Calculated properties

* reaction RhO(cod)* → RhO* + cod* on Rh(111), cod: 1,5-cyclooctadiene: rev-vdW-DF2 (remark: this method puts whole depositions too far uphill) reaction energy for separately adsorbed reactants and products 1.09 eV
* amorphous Si3N4 with 4.3 NH2 and 4.3 NH per nm², reaction N-H* + HfCp(NMe2)3 → N-Hf(C5H5)(NMe2)2* + HNMe2 (HfCp(NMe2)3 = (cyclopentadienyl)tris(dimethylamido)hafnium) at a full inhibitor layer of butylamine (bound by BuNH2 → C4H11N*; 1.7 per nm²), 1.16 nm² cell: HSE06-D3(BJ)//r²SCAN+rVV10 (remark: not checked against measurements; its edge-sharing tetrahedra may be unusually reactive; one patch of a glass that a learned potential made; the separated products may be too high; the slab has a lower form) reaction energy between isolated reactants and isolated products -0.71 eV
* amorphous Al2O3 with 7.2 OH per nm², reaction HfCp2Cl2 → Hf(C5H5)2Cl* + Cl* (HfCp2Cl2 = dichlorobis(cyclopentadienyl)hafnium), 1.11 nm² cell: ωB97M-V//r²SCAN+rVV10 (remark: not checked against measurements; one patch of a glass that a learned potential made; the product isn't quite the equation's; the slab has a lower form) energy change of reaction from isolated reactants to adsorbed products -1.56 eV
* OH-covered wurtzite CoO(0001) (5.7 bridging OH/nm²) as a model for the native oxide on Co, reaction MoCl5 → MoCl4* + Cl* at a full inhibitor layer of acetic acid (bound by AcOH + OH* → C2H3O2* + H2O; 5.7 per nm²), surface cell area 1.40 nm²: optB88-vdW//r²SCAN+rVV10 (remark: not checked against measurements; a surface atom is drawn up, over an unknown barrier; this method nearly closes the oxide's gap) energy change of reaction from isolated reactants to adsorbed products -0.89 eV
* amorphous SiO$_2$ with 4.1×10¹⁴ OH/cm², reaction O-H* + RuCp2 → O-Ru(C5H5)* + CpH (RuCp2 = bis(cyclopentadienyl)ruthenium) at a full inhibitor layer of bis(dimethylamino)dimethylsilane (bound by SiMe2(NMe2)2 + H* → SiC4H12N* + C2H7N; 2.1 per nm²), surface cell area 1.45 nm²: ωB97M-V//r²SCAN+rVV10 (remark: not checked against measurements; one patch of a glass that a learned potential made; the slab has a lower form) energy change of reaction from isolated reactants to adsorbed products 1.08 eV
* surface dissociation step C$_2$H$_4$* + * → CH$_2$CH* + H* on Al/Sc-terminated Al$_3$Sc(111): r²SCAN+rVV10//rev-vdW-DF2 (remark: not checked against measurements) reaction energy for separately adsorbed reactants and products 0.21 eV
* clean TiN(100) surface, reaction Ru(PhEt)(Et-chd) → Ru(PhEt)* + Et-chd* (Ru(PhEt)(Et-chd) = (1-ethyl-1,4-cyclohexadiene)(ethylbenzene)ruthenium) at a full inhibitor layer of bis(dimethylamino)dimethylsilane (bound by SiMe2(NMe2)2 → SiC4H12N* + C2H6N*; 1.1 per nm²), less one molecule per cell,, surface cell area 1.78 nm²: optB88-vdW//r²SCAN+rVV10 (remark: not checked against measurements) energy change of reaction from isolated reactants to adsorbed products -2.23 eV
* reaction MoHOCl$_2$* + H* → MoOCl$_2$* + H$_2$* on the Mo(110) surface: r²SCAN+rVV10//rev-vdW-DF2 (remark: this method puts whole depositions too far uphill; a pose with a barely broken bond is lower) reaction energy for separately adsorbed reactants and products 1.03 eV